[HLE17] Mg3CdAsSe2I (space group P1): electron effective mass m* = 0.23 m_e
[OFR2] Zr6PtIn (space group Pm-3), neutral Pt vacancy, 32-atom cell: density of states N(E) averaged over approximately E_F ± 0.4 eV = 1.072 states/eV per atom